Computed values

With r²SCAN, we obtain for orthorhombic Sr2CuO3 (Immm) an electronic density of states near the Fermi level (within about 0.2 eV) of 0.116 states/eV per atom.
With HSE, we obtain for tetragonal Cu2CoAl4 (P4/mmm) an electronic density of states near the Fermi level (within about 0.2 eV) of 0.289 states/eV per atom, a GH of 67.60 GPa, a Hill-averaged Young's modulus of 172.4 GPa, a stiffness matrix element C11 of 246.2 GPa, a stiffness matrix element C12 of 39.33 GPa and a stiffness matrix element C13 of 94.26 GPa.
With SG4, we obtain for hexagonal Hf4AlC2Se (P-6m2) (under biaxial strain of +0.75% in the (0001) plane) an electronic density of states near the Fermi level (within about 0.2 eV) of 0.191 states/eV per atom, a strain energy of 1.855 meV per atom and an average of the two in-plane principal stresses (tension taken as positive) of 2.468 GPa.
With DFT-LDA, we obtain for orthorhombic VSTe (I2_12_12_1) an electronic density of states near the Fermi level (within about 0.2 eV) of 0.662 states/eV per atom, a spin polarization near EF of 77.52 % and a largest atomic spin magnetic moment of 1.077 μ_B.